GGA-PBEsol gives Na2NiO2 (Immm) (+3% uniaxial strain along [100]) an a-axis length of 2.916 Å, a cell parameter along the b axis of 4.558 Å, a c of 9.308 Å, a mass per unit volume of 3.668 g/cm³, an avg. NN distance rNN of 2.064 Å and a smallest first-neighbour distance of nickel of 1.894 Å. PBE+U predicts that WNi3Li4O8 (R-3m, #166) has an a-axis length of 6.008 Å and a c of 14.52 Å. PBE+D3(BJ) gives WAsBr (P-6m2, #187) an a-axis length of 3.125 Å, a c of 13.59 Å, a mass per unit volume of 9.789 g/cm³ and an avg. NN distance rNN of 2.628 Å. GGA-PBEsol predicts that InNiCo (P3m1, #156) has an a-axis length of 4.203 Å, a c of 5.204 Å, a mass per unit volume of 9.696 g/cm³ and an avg. NN distance rNN of 2.532 Å. PBE+D3(BJ) predicts that ordered In0.75Ga0.25Te0.25Se0.75 (P3m1, #156) (ε_[0001] = -1%, uniaxial) has an a-axis length of 4.051 Å, a c of 16.57 Å, a mass per unit volume of 5.491 g/cm³, an avg. NN distance rNN of 2.653 Å, a smallest first-neighbour distance of gallium of 2.616 Å and a longest Ga bond length in the first coordination shell of 2.672 Å. PBE+D3(BJ) gives ordered Hf0.5Zr0.5SeTe (Pm, #6) (ε_[001] = -0.8%, uniaxial) an a-axis length of 6.370 Å, a cell parameter along the b axis of 3.805 Å, a c of 6.525 Å, a mass per unit volume of 7.170 g/cm³, an avg. NN distance rNN of 2.730 Å and a smallest first-neighbour distance of hafnium of 2.643 Å. GGA-PBEsol predicts that SnGe (I212121) has an a-axis length of 6.106 Å, a cell parameter along the b axis of 6.110 Å, a c of 12.21 Å, a mass per unit volume of 5.581 g/cm³, an avg. NN distance rNN of 2.578 Å and a smallest first-neighbour distance of tin of 2.628 Å. GGA-PBE predicts that ordered Ta0.5Nb0.5MoP2 (P3m1, #156) has an a-axis length of 3.284 Å, a c of 13.07 Å, a mass per unit volume of 8.024 g/cm³, an avg. NN distance rNN of 2.494 Å, a smallest first-neighbour distance of molybdenum of 2.465 Å and a longest Mo bond length in the first coordination shell of 2.478 Å. GGA-PBE gives Ga2InSb3 (P3m1, #156) an a-axis length of 4.489 Å, a c of 11.02 Å, a mass per unit volume of 5.348 g/cm³ and an avg. NN distance rNN of 2.715 Å. GGA-PBEsol gives zhangpeishanite (BaFCl) an a-axis length of 4.358 Å, a c of 7.188 Å, a mass per unit volume of 4.664 g/cm³ and an avg. NN distance rNN of 2.815 Å. Measurements on BaFCl (P4/nmm) find a = 4.38, c = 7.23 Å (E01 type, X-ray diffraction) and a density of 4.51 g/cm³ (tetragonal, 291 K). r²SCAN predicts that Hf2TiGeO8 (Cm) has an a-axis length of 12.54 Å, a cell parameter along the b axis of 3.847 Å, a c of 6.729 Å, a mass per unit volume of 6.478 g/cm³, an avg. NN distance rNN of 1.895 Å and an angle between the a and c axes of the conventional cell of 107.0 deg. GGA-PBE gives MgCdSiGeO6 (R3) (+1.5% biaxial strain in the (0001) plane) an a-axis length of 5.075 Å, a c of 14.26 Å, a mass per unit volume of 5.221 g/cm³, an avg. NN distance rNN of 1.909 Å, a smallest first-neighbour distance of germanium of 1.938 Å and a longest Ge bond length in the first coordination shell of 1.966 Å.